Simulation summary

V₂CaO₅ (P2₁/m), substitutional Li on the Ca site (Li_Ca), 1 out of 4 by BLYP (remark: doubtful: it includes the strain energy of another functional's geometry) => substitution energy E_sub 2.5 eV
In5AlAs4P2 (P1) by DFT-PBEsol => formation energy -0.2 eV atom⁻¹